First-principles data

Task: estimate the AM05 result for a neutral Y antisite on the In site (site 2 of 3) in YSc4In3N8 (Pm) (32-atom simulation cell, with respect to the elemental phases) (remark: doubtful: it includes the strain energy of another functional's geometry).
Answer: ΔEf -4.20 eV

Task: estimate the PET-OMAD-S (machine-learned potential) result for HfTi4MoN6 (C2/m).
Answer: atomic volume 9.8 A^3/atom

Q: What does r2SCAN-L give for a neutral Au vacancy defect in TiNi4Au (F-43m) (24-atom simulation cell, with respect to the elemental phases) (remark: doubtful: it includes the strain energy of another functional's geometry)?
A: The ΔEf is 2.14 eV.

Task: estimate the mBEEF result for the (100) surface of Rb2PBr5 (I4mm) (15.4 Å film).
Answer: EA 3.38 eV